ordered SnS<sub>1.75</sub>Se<sub>0.25</sub> in Cm, uniaxial strain ε = +2% along [001]
functional: PET-OMat-S+D3(BJ) (machine-learned potential)
E<sub>strain</sub>: 2.884 meV/atom
axial stress under uniaxial loading (tensile positive): 2.014 GPa

N<sub>4</sub>WZn<sub>3</sub> in Pmn2<sub>1</sub>, ε<sub>biax</sub> = -3.6% in the (100) plane
functional: PBE0@PBE
calculated smallest direct gap: 4.945 eV

ZrTiN2 in P4/mmm, -2.4% biaxial strain in the (001) plane
functional: DFT (PBEsol)
remark: without LO-TO splitting
maximum zone-center phonon frequency (no LO-TO splitting): 653 1/cm

Na3LiZn2S4 in Imm2
functional: DFT (PBE)
calculated bandgap energy: 1.54 eV

SnSiO4 in P-6m2
functional: DFT (r2SCAN)
remark: doubtful
hole effective mass m<sub>h</sub>* harmonically averaged over directions: 5.133 m0

zinc-blende GaP in F-43m, +3% shear strain between [110] and [001]
functional: PBEsol+D3(BJ)
lowest zone-center optical phonon frequency (negative if imaginary): 372.4 1/cm

Hf<sub>3</sub>O<sub>8</sub>Si in C2/m
functional: DFT (LDA)
calculated bandgap energy: 2.60 eV

AlB2-type B<sub>2</sub>Zr, uniaxial strain ε = +2.4% along [11-20]
functional: DFT (PBE)
lowest zone-center optical phonon frequency (negative if imaginary): 432.8 1/cm

MgHg4Te5 in I-4m2, +0.75% shear strain between [110] and [001]
functional: PET-MAD-S 1.6 (machine-learned potential)
E<sub>strain</sub>: 0.084 meV/atom
shear stress: 0.111 GPa

α-Sn in Fd-3m
functional: GFN1-xTB (tight binding)
theoretical Vickers hardness (H<sub>v</sub>, empirical model): 2.578 GPa
longitudinal sound speed in the polycrystalline material: 3.772 km/s
polycrystalline transverse sound velocity: 1.727 km/s
Debye temperature Θ<sub>D</sub> from the average sound velocity: 178.1 K
measured: Debye temperature = 210 K (gray); Sn (I41/amd): Vickers hardness = 5 kgf/mm², or 0.049 GPa, longitudinal speed of sound = 3.43 km/s, transverse speed of sound = 1594 m/s (293 K)

CoH<sub>3</sub> in R-3c
functional: DFT (PBEsol)
D(E) averaged from about 0.4 eV below to about 0.4 eV above E<sub>F</sub>: 0.304 states/eV per atom

Pb<sub>2</sub>W in P6<sub>2</sub>22
functional: LDA (VWN)
remark: doubtful
DOS(E<sub>F</sub>): 0.707 states/eV per atom